compound; space group; system; method; mean strain normal to the load axis [%]
ZrTiSnSe6; P3m1; +1.5% uniaxial strain along [0001]; HSE06+D3; -0.044
Ba4Ge3O10; I4/mmm; -1.5% uniaxial strain along [110]; DFT-HSE06; 0.323
Mg2Pb2SnS5; R3m; +2.4% uniaxial strain along [0001]; DFT-r2SCAN; -0.755
ScAl2CNO; R-3m; -3% uniaxial strain along [11-20]; DFT-r2SCAN; 0.773
SrSb2SnO6; R3; +3% uniaxial strain along [0001]; DFT-PBEsol; -0.099
β-vanadium pentoxide; -; +2.4% uniaxial strain along [100]; r²SCAN+D3(BJ); -0.447
LiI; P-3m1; +1% uniaxial strain along [1-100]; HSE06+D3; -0.435
hexagonal yttrium oxide; P-3m1; +1.5% uniaxial strain along [1-100]; DFT-r2SCAN; -0.620